DFT results

Compound & Symmetry & System & Method & Ionization energy [eV] \\
\hline
Ag2GeTe2Se(100) surface & Cmc21 & - & r2SCAN+rVV10 & 5.14 \\
Bi3NbO7(010) surface & C2221 & - & r²SCAN & 5.22 \\
InGaAlSb3 & Imm2 & (100) surface & r2SCAN+rVV10 & 4.79 \\
Cs4CaF6(11-20) surface & R-3c & - & r2SCAN+rVV10 & 6.20 \\